Computed values

Formula & Symmetry & Theory & Calculated electronic band gap [eV] \\
\hline
Mg4ZnSe5 & R3m & DD-RSH-CAM with spin-orbit coupling & 3.82 \\